Relaxed structures from a DFT study of SiH3Cl adsorbed on Si-terminated TaSi2(10-12) precovered with 9.2 Cl per nm²

They can include metastable forms and reference structures, such as a clean host or a free molecule. Learned potentials proposed many of the starting structures, and made any amorphous part.

A slab (Cl15H3Si61Ta27), relaxed in rev-vdW-DF2 with the first 45 atoms held:
106
Lattice="14.3049 0 0 -4.6427 10.6756 0 0 0 27.5" pbc="T T F"
Si 10.787 1.638 6
Si 6.519 2.264 6.038
Si -0.298 5.197 6
Si 9.74 5.822 6.038
Si 2.923 8.755 6
Si -1.344 9.381 6.038
Si 13.721 0.529 6.488
Si 2.636 4.087 6.488
Si 5.857 7.646 6.488
Ta 8.317 0.564 6.88
Si 4.068 1.101 6.86
Ta 11.538 4.123 6.88
Si 7.289 4.66 6.86
Ta 0.454 7.681 6.88
Si 10.509 8.218 6.86
Ta 0.257 3.004 7.31
Ta 3.478 6.563 7.31
Ta 6.698 10.121 7.31
Ta 1.67 0.107 7.74
Ta 4.891 3.665 7.74
Ta 8.112 7.224 7.74
Si 9.069 3.049 7.759
Si -2.015 6.607 7.759
Si 1.205 10.166 7.759
Si 12.182 1.921 8.132
Si 1.098 5.48 8.132
Si 4.319 9.038 8.132
Si 6.761 2.045 8.581
Si 2.493 2.671 8.62
Si 9.981 5.604 8.581
Si 5.714 6.229 8.62
Si -1.103 9.162 8.581
Si 8.935 9.788 8.62
Si 9.695 0.936 9.069
Si -1.389 4.494 9.069
Si 1.831 8.053 9.069
Si 0.042 1.508 9.442
Si 3.263 5.067 9.442
Si 6.483 8.625 9.442
Ta 4.291 0.971 9.461
Ta 7.512 4.53 9.461
Ta 10.733 8.088 9.461
Ta 10.536 3.411 9.891
Ta -0.548 6.97 9.891
Ta 2.672 10.528 9.891
Ta 0.859 4.051 10.24
Ta 11.944 0.516 10.305
Si 5.057 3.46 10.303
Si 8.269 7.022 10.316
Ta 4.088 7.618 10.306
Si -2.789 10.579 10.354
Si 8.184 2.304 10.684
Si 11.39 5.872 10.686
Si 0.306 9.442 10.703
Si 2.737 2.465 11.106
Si 4.902 10.199 11.14
Si 9.13 9.579 11.223
Si 12.773 3.056 11.325
Si 5.896 6.003 11.259
Si 1.677 6.624 11.256
Si 5.693 1.344 11.726
Si 8.913 4.923 11.673
Si -2.171 8.498 11.753
Ta 6.721 8.549 11.941
Ta 3.496 4.909 11.956
Ta 0.365 1.425 12.068
Si 10.346 2.007 12.148
Si -0.802 5.478 12.144
Si 2.447 9.084 12.156
Ta 6.566 3.766 12.384
Ta 9.759 7.354 12.389
Ta 3.325 0.288 12.508
Ta 7.99 0.862 12.815
Si 1.1 4.27 12.809
Si 11.875 0.34 12.944
Ta 11.116 4.484 12.859
Si 4.407 7.839 12.861
Ta 0.106 8.005 12.872
Si 4.235 2.738 13.179
Si 7.363 6.327 13.239
Si -3.73 9.855 13.233
Si 8.778 3.255 13.615
Si -2.237 6.777 13.689
Si 1.014 10.39 13.703
Si 5.2 9.908 13.812
Si 1.96 2.357 13.931
Cl 3.851 6.191 14.152
Si 13.367 1.546 14.28
Cl 9.359 8.583 14.627
Cl 5.61 3.302 14.82
Cl 12.576 3.518 14.826
Cl -2.122 10.057 14.833
Cl 9.692 4.634 15.049
Cl 0.895 7.335 14.957
Cl 8.467 1.708 15.249
Cl 6.967 6.41 15.309
Cl -2.248 6.837 15.792
Cl 1.058 10.608 15.789
Cl 5.487 9.52 15.851
Cl 1.961 2.695 15.973
Cl 13.458 0.768 16.197
H 4.036 5.281 17.19
H 3.192 7.577 17.206
Si 3.261 6.295 17.957
Cl 1.334 5.578 18.209
H 3.863 6.502 19.299

A slab (Cl15H3Si61Ta27), relaxed in rev-vdW-DF2 with the first 45 atoms held:
106
Lattice="14.3049 0 0 -4.6427 10.6756 0 0 0 27.5" pbc="T T F"
Si 10.787 1.638 6
Si 6.519 2.264 6.038
Si -0.298 5.197 6
Si 9.74 5.822 6.038
Si 2.923 8.755 6
Si -1.344 9.381 6.038
Si 13.721 0.529 6.488
Si 2.636 4.087 6.488
Si 5.857 7.646 6.488
Ta 8.317 0.564 6.88
Si 4.068 1.101 6.86
Ta 11.538 4.123 6.88
Si 7.289 4.66 6.86
Ta 0.454 7.681 6.88
Si 10.509 8.218 6.86
Ta 0.257 3.004 7.31
Ta 3.478 6.563 7.31
Ta 6.698 10.121 7.31
Ta 1.67 0.107 7.74
Ta 4.891 3.665 7.74
Ta 8.112 7.224 7.74
Si 9.069 3.049 7.759
Si -2.015 6.607 7.759
Si 1.205 10.166 7.759
Si 12.182 1.921 8.132
Si 1.098 5.48 8.132
Si 4.319 9.038 8.132
Si 6.761 2.045 8.581
Si 2.493 2.671 8.62
Si 9.981 5.604 8.581
Si 5.714 6.229 8.62
Si -1.103 9.162 8.581
Si 8.935 9.788 8.62
Si 9.695 0.936 9.069
Si -1.389 4.494 9.069
Si 1.831 8.053 9.069
Si 0.042 1.508 9.442
Si 3.263 5.067 9.442
Si 6.483 8.625 9.442
Ta 4.291 0.971 9.461
Ta 7.512 4.53 9.461
Ta 10.733 8.088 9.461
Ta 10.536 3.411 9.891
Ta -0.548 6.97 9.891
Ta 2.672 10.528 9.891
Ta 11.943 0.515 10.303
Si 5.054 3.437 10.305
Ta 0.854 4.067 10.296
Si 8.265 7.022 10.312
Ta 4.089 7.611 10.32
Si -2.781 10.573 10.338
Si 8.183 2.309 10.686
Si 11.35 5.879 10.679
Si 0.312 9.436 10.688
Si 2.704 2.437 11.12
Si 4.901 10.208 11.146
Si 1.7 6.647 11.208
Si 9.149 9.596 11.237
Si 12.802 3.067 11.333
Si 5.887 5.985 11.263
Si 5.711 1.338 11.696
Si 8.892 4.932 11.693
Si -2.219 8.505 11.768
Ta 6.731 8.56 11.935
Ta 0.361 1.413 12.024
Ta 3.488 4.892 11.985
Si -0.854 5.464 12.033
Si 10.346 1.997 12.148
Si 2.461 9.048 12.176
Ta 6.545 3.754 12.396
Ta 9.744 7.363 12.388
Ta 3.391 0.222 12.456
Ta 7.988 0.868 12.822
Ta 0.062 7.987 12.795
Si 11.921 0.371 12.943
Ta 11.105 4.48 12.851
Si 4.445 7.853 12.881
Si 4.159 2.662 13.188
Si 1.16 5.279 13.157
Si 7.372 6.349 13.248
Si -3.673 9.945 13.264
Si 8.764 3.258 13.614
Si -2.249 6.771 13.633
Si 1.771 3.024 13.675
Si 1.065 10.306 13.699
Si 5.241 9.934 13.807
Si 13.438 1.608 14.244
Cl 4.049 6.164 14.185
Cl 9.42 8.632 14.624
Cl 5.568 3.24 14.808
Cl 12.611 3.566 14.797
Cl -2.094 10.249 14.844
Cl 1.024 6.865 14.857
Cl 9.715 4.589 15.066
Cl 8.413 1.679 15.258
Cl 7.064 6.405 15.336
Cl -2.165 6.957 15.728
Cl 1.945 3.128 15.788
Cl 5.54 9.538 15.844
Cl 1.162 10.242 15.797
Cl 13.62 0.874 16.165
H 9.552 6.743 17.704
H 8.09 8.704 17.674
Cl -3.446 9.257 18.348
Si 9.2 8.017 18.386
H 8.841 7.769 19.807

A slab (Cl15H3Si61Ta27), relaxed in rev-vdW-DF2 with the first 45 atoms held:
106
Lattice="14.3049 0 0 -4.6427 10.6756 0 0 0 27.5" pbc="T T F"
Si 10.787 1.638 6
Si 6.519 2.264 6.038
Si -0.298 5.197 6
Si 9.74 5.822 6.038
Si 2.923 8.755 6
Si -1.344 9.381 6.038
Si 13.721 0.529 6.488
Si 2.636 4.087 6.488
Si 5.857 7.646 6.488
Ta 8.317 0.564 6.88
Si 4.068 1.101 6.86
Ta 11.538 4.123 6.88
Si 7.289 4.66 6.86
Ta 0.454 7.681 6.88
Si 10.509 8.218 6.86
Ta 0.257 3.004 7.31
Ta 3.478 6.563 7.31
Ta 6.698 10.121 7.31
Ta 1.67 0.107 7.74
Ta 4.891 3.665 7.74
Ta 8.112 7.224 7.74
Si 9.069 3.049 7.759
Si -2.015 6.607 7.759
Si 1.205 10.166 7.759
Si 12.182 1.921 8.132
Si 1.098 5.48 8.132
Si 4.319 9.038 8.132
Si 6.761 2.045 8.581
Si 2.493 2.671 8.62
Si 9.981 5.604 8.581
Si 5.714 6.229 8.62
Si -1.103 9.162 8.581
Si 8.935 9.788 8.62
Si 9.695 0.936 9.069
Si -1.389 4.494 9.069
Si 1.831 8.053 9.069
Si 0.042 1.508 9.442
Si 3.263 5.067 9.442
Si 6.483 8.625 9.442
Ta 4.291 0.971 9.461
Ta 7.512 4.53 9.461
Ta 10.733 8.088 9.461
Ta 10.536 3.411 9.891
Ta -0.548 6.97 9.891
Ta 2.672 10.528 9.891
Ta 11.943 0.515 10.303
Si 5.053 3.438 10.305
Ta 0.854 4.067 10.296
Si 8.265 7.022 10.313
Ta 4.089 7.611 10.321
Si -2.781 10.573 10.339
Si 8.183 2.309 10.685
Si 11.35 5.879 10.679
Si 0.311 9.436 10.689
Si 2.705 2.437 11.121
Si 4.901 10.207 11.145
Si 1.7 6.648 11.208
Si 9.149 9.595 11.236
Si 12.803 3.066 11.333
Si 5.887 5.986 11.264
Si 5.711 1.339 11.695
Si 8.893 4.933 11.691
Si -2.219 8.505 11.768
Ta 6.731 8.56 11.936
Ta 0.362 1.412 12.026
Ta 3.488 4.892 11.985
Si -0.854 5.464 12.033
Si 10.347 1.996 12.146
Si 2.461 9.047 12.176
Ta 6.546 3.755 12.395
Ta 9.744 7.362 12.388
Ta 3.391 0.222 12.457
Ta 7.988 0.867 12.819
Ta 11.106 4.48 12.849
Ta 0.061 7.987 12.797
Si 11.92 0.371 12.944
Si 4.445 7.855 12.882
Si 4.159 2.663 13.189
Si 1.159 5.28 13.157
Si 7.372 6.349 13.253
Si -3.676 9.94 13.262
Si 8.764 3.256 13.61
Si -2.248 6.771 13.64
Si 1.771 3.025 13.675
Si 1.068 10.306 13.698
Si 5.242 9.935 13.812
Si 13.437 1.605 14.248
Cl 4.047 6.165 14.186
Cl 9.422 8.632 14.626
Cl 5.571 3.241 14.809
Cl 12.607 3.559 14.799
Cl -2.089 10.243 14.843
Cl 1.016 6.867 14.861
Cl 9.713 4.602 15.05
Cl 8.416 1.683 15.249
Cl 7.066 6.409 15.341
Cl -2.185 6.939 15.744
Cl 1.943 3.131 15.789
Cl 5.54 9.548 15.847
Cl 1.17 10.246 15.797
Cl 13.623 0.865 16.169
H 8.12 3.712 17.837
Cl 10.743 2.479 18.042
H 9.957 5.269 18.244
Si 9.383 3.941 18.589
H 9.147 3.835 20.052

A slab (Cl15H3Si61Ta27), relaxed in rev-vdW-DF2 with the first 45 atoms held:
106
Lattice="14.3049 0 0 -4.6427 10.6756 0 0 0 27.5" pbc="T T F"
Si 10.787 1.638 6
Si 6.519 2.264 6.038
Si -0.298 5.197 6
Si 9.74 5.822 6.038
Si 2.923 8.755 6
Si -1.344 9.381 6.038
Si 13.721 0.529 6.488
Si 2.636 4.087 6.488
Si 5.857 7.646 6.488
Ta 8.317 0.564 6.88
Si 4.068 1.101 6.86
Ta 11.538 4.123 6.88
Si 7.289 4.66 6.86
Ta 0.454 7.681 6.88
Si 10.509 8.218 6.86
Ta 0.257 3.004 7.31
Ta 3.478 6.563 7.31
Ta 6.698 10.121 7.31
Ta 1.67 0.107 7.74
Ta 4.891 3.665 7.74
Ta 8.112 7.224 7.74
Si 9.069 3.049 7.759
Si -2.015 6.607 7.759
Si 1.205 10.166 7.759
Si 12.182 1.921 8.132
Si 1.098 5.48 8.132
Si 4.319 9.038 8.132
Si 6.761 2.045 8.581
Si 2.493 2.671 8.62
Si 9.981 5.604 8.581
Si 5.714 6.229 8.62
Si -1.103 9.162 8.581
Si 8.935 9.788 8.62
Si 9.695 0.936 9.069
Si -1.389 4.494 9.069
Si 1.831 8.053 9.069
Si 0.042 1.508 9.442
Si 3.263 5.067 9.442
Si 6.483 8.625 9.442
Ta 4.291 0.971 9.461
Ta 7.512 4.53 9.461
Ta 10.733 8.088 9.461
Ta 10.536 3.411 9.891
Ta -0.548 6.97 9.891
Ta 2.672 10.528 9.891
Ta 11.943 0.515 10.303
Si 5.053 3.437 10.304
Ta 0.854 4.067 10.296
Si 8.266 7.022 10.312
Ta 4.089 7.611 10.321
Si -2.781 10.573 10.338
Si 8.184 2.309 10.686
Si 11.35 5.879 10.68
Si 0.312 9.435 10.689
Si 2.704 2.436 11.119
Si 4.901 10.208 11.147
Si 1.701 6.649 11.207
Si 9.149 9.596 11.237
Si 12.802 3.067 11.334
Si 5.887 5.985 11.262
Si 5.712 1.338 11.694
Si 8.893 4.933 11.693
Si -2.219 8.505 11.769
Ta 6.731 8.56 11.935
Ta 0.362 1.413 12.024
Ta 3.488 4.892 11.985
Si -0.855 5.465 12.034
Si 10.347 1.998 12.148
Si 2.462 9.047 12.177
Ta 6.547 3.755 12.394
Ta 9.744 7.363 12.388
Ta 3.391 0.221 12.455
Ta 7.989 0.868 12.823
Ta 0.062 7.987 12.796
Si 11.917 0.37 12.945
Ta 11.106 4.481 12.854
Si 4.445 7.85 12.881
Si 4.156 2.662 13.184
Si 1.16 5.286 13.157
Si 7.373 6.35 13.248
Si -3.674 9.944 13.264
Si 8.763 3.257 13.615
Si -2.25 6.772 13.639
Si 1.767 3.029 13.671
Si 1.067 10.303 13.699
Si 5.238 9.931 13.81
Si 13.439 1.602 14.247
Cl 4.052 6.16 14.187
Cl 9.424 8.636 14.625
Cl 5.577 3.234 14.796
Cl 12.612 3.561 14.799
Cl -2.091 10.256 14.845
Cl 1.021 6.862 14.861
Cl 9.715 4.582 15.068
Cl 8.406 1.677 15.259
Cl 7.072 6.412 15.336
Cl -2.177 6.956 15.739
Cl 1.938 3.136 15.782
Cl 5.532 9.532 15.846
Cl 1.17 10.237 15.794
Cl 13.618 0.868 16.171
H 4.454 5.051 17.381
H 6.733 4.256 17.771
Cl 4.657 2.29 18.266
Si 5.332 4.246 18.272
H 5.27 4.758 19.666

A slab (Cl14Si60Ta27), relaxed in rev-vdW-DF2 with the first 45 atoms held:
101
Lattice="14.3049 0 0 -4.6427 10.6756 0 0 0 27.5" pbc="T T F"
Si 10.787 1.638 6
Si 6.519 2.264 6.038
Si -0.298 5.197 6
Si 9.74 5.822 6.038
Si 2.923 8.755 6
Si -1.344 9.381 6.038
Si 13.721 0.529 6.488
Si 2.636 4.087 6.488
Si 5.857 7.646 6.488
Ta 8.317 0.564 6.88
Si 4.068 1.101 6.86
Ta 11.538 4.123 6.88
Si 7.289 4.66 6.86
Ta 0.454 7.681 6.88
Si 10.509 8.218 6.86
Ta 0.257 3.004 7.31
Ta 3.478 6.563 7.31
Ta 6.698 10.121 7.31
Ta 1.67 0.107 7.74
Ta 4.891 3.665 7.74
Ta 8.112 7.224 7.74
Si 9.069 3.049 7.759
Si -2.015 6.607 7.759
Si 1.205 10.166 7.759
Si 12.182 1.921 8.132
Si 1.098 5.48 8.132
Si 4.319 9.038 8.132
Si 6.761 2.045 8.581
Si 2.493 2.671 8.62
Si 9.981 5.604 8.581
Si 5.714 6.229 8.62
Si -1.103 9.162 8.581
Si 8.935 9.788 8.62
Si 9.695 0.936 9.069
Si -1.389 4.494 9.069
Si 1.831 8.053 9.069
Si 0.042 1.508 9.442
Si 3.263 5.067 9.442
Si 6.483 8.625 9.442
Ta 4.291 0.971 9.461
Ta 7.512 4.53 9.461
Ta 10.733 8.088 9.461
Ta 10.536 3.411 9.891
Ta -0.548 6.97 9.891
Ta 2.672 10.528 9.891
Ta 0.859 4.051 10.239
Ta 11.944 0.516 10.306
Si 5.057 3.461 10.303
Si 8.269 7.022 10.315
Ta 4.088 7.617 10.306
Si -2.789 10.579 10.353
Si 8.184 2.304 10.683
Si 11.389 5.872 10.685
Si 0.307 9.441 10.704
Si 2.738 2.466 11.106
Si 4.902 10.198 11.14
Si 9.13 9.58 11.223
Si 12.773 3.056 11.325
Si 5.896 6.003 11.26
Si 1.676 6.624 11.257
Si 5.693 1.344 11.725
Si 8.913 4.925 11.672
Si -2.17 8.499 11.754
Ta 6.72 8.549 11.941
Ta 3.496 4.91 11.958
Ta 0.366 1.427 12.066
Si 10.345 2.007 12.146
Si -0.804 5.479 12.142
Si 2.449 9.084 12.159
Ta 6.567 3.766 12.383
Ta 9.759 7.356 12.388
Ta 3.323 0.289 12.508
Ta 7.99 0.863 12.813
Si 1.098 4.275 12.806
Si 11.868 0.339 12.947
Ta 11.115 4.484 12.858
Si 4.408 7.83 12.86
Ta 0.107 8.005 12.876
Si 4.237 2.738 13.18
Si 7.364 6.327 13.237
Si -3.731 9.858 13.233
Si 8.778 3.256 13.614
Si -2.238 6.778 13.687
Si 1.012 10.391 13.7
Si 5.192 9.902 13.811
Si 1.962 2.367 13.929
Cl 3.85 6.192 14.16
Si 13.367 1.541 14.277
Cl 9.359 8.586 14.625
Cl 5.613 3.304 14.819
Cl 12.572 3.514 14.823
Cl -2.124 10.062 14.834
Cl 9.692 4.635 15.049
Cl 0.896 7.34 14.966
Cl 8.471 1.71 15.246
Cl 6.973 6.412 15.305
Cl -2.258 6.842 15.791
Cl 5.464 9.507 15.848
Cl 1.052 10.623 15.784
Cl 1.96 2.711 15.975
Cl 13.46 0.767 16.196
